## Sc2AsSe [P4/mmm, no. 123], neutral antisite As on the Se sublattice, 32-atom simulation cell, with respect to the elemental phases
HSE06 results
remark: doubtful: it includes the strain energy of another functional's geometry
formation energy: 0.25 eV

## MnSbSe2Br [Pnma]
LDA results
remark: not the ground state
net magnetic moment: 1.00 μB/atom

## RbBi2Br7(010) slab [P-1, no. 2], 9.1 Å thick layer
vdW-DF3-opt1 results
remark: doubtful: it includes the strain energy of another functional's geometry
surface energy: 0.13 J/m2

## ZnO [P3m1, no. 156], Ga at the Zn position (site 6 of 6), site fraction 1/18
PET-OMat-S+D3(BJ) (machine-learned potential) results
substitution energy: -0.20 eV

## YAlSi [I41md], (110) surface, 4.3 Å film
SOGGA results
remark: doubtful: it includes the strain energy of another functional's geometry
surface energy: 1.38 J/m2

## CsClF2(010) slab [C2/m, no. 12], 12.1 Å thick layer
HSE06 results
electron affinity: 1.73 eV

## Ca2AuGe2 [C2/m, no. 12]
PBEsol results
remark: without LO-TO splitting
highest zone-center phonon frequency: 227 cm-1

## TaMoSe3Te [Pmm2, no. 25], Fe at the Mo position (next to 4 Se and 2 Te), dopant: Fe, 25%
PBEsol+DMFT results
largest lasting moment of a d shell in the paramagnet: 0.230 μB
largest instantaneous moment of a d shell: 1.803 μB